Computed values

With r²SCAN with a full core hole, we obtain for an O atom (neighbours Ga at 1.88 Å (which has 5 O), Zn at 1.96 Å (4 O), Zn at 2.02 Å (4 O), In at 2.23 Å (6 O)) in amorphous InGaZnO4 (cooled at 3 K/ps) (defect-free, quenched sample 1, 1 eV broadening, energy scale calibrated to ZnO's measured peak) (remark: not checked against measurements; a learned potential made the glass) a peak cross-section of the O K-edge absorption (1st of 3 peaks) of 1.25 Mb, a peak cross-section of the O K-edge absorption (2nd of 3 peaks) of 0.87 Mb and a peak cross-section of the O K-edge absorption (3rd of 3 peaks) of 0.39 Mb.